Q: What does HSE give for Mg<sub>2</sub>SnGe<sub>2</sub>O<sub>8</sub> (space group C2/m, no. 12)?
A: The energy of formation is -2.1 eV per atom.

Task: estimate the MACE-MPA-0 (machine-learned potential) result for a Sb-for-P substitution in Ba<sub>4</sub>P<sub>2</sub>S (space group I4<sub>1</sub>/amd, no. 141) (1 in every 8 substituted).
Answer: substitution energy 0.3 eV